| compound | space group | case | theory | substitution energy [eV] |
|---|---|---|---|---|
| NbPtB | Cmcm | B-site P, site fraction 1/10 | PET-OMat-S (machine-learned potential) | 0.63 |